First-principles data

At the DFT-PBEsol level, bismite (Bi$_2$O$_3$) (+1.6% biaxial (001) strain at constant perpendicular cell length) shows a theoretical band gap E$_g$ of 2.2 eV. Measurements on unstrained Bi2O3 (P21/c) find a band gap of 2.8 eV (approximate).

At the SevenNet-l3i5+D3(BJ) (machine-learned potential) level, Sr$_4$CdS$_5$ (I4/mmm) shows a stiffness matrix element C44 of 21.09 GPa, a Hill-averaged Poisson ratio of 0.275, an isotropic aggregate V$_P$ of 4.832 km/s, a v$_t$ (polycrystal) of 2.693 km/s and a Debye temperature from elastic constants of 302.7 K.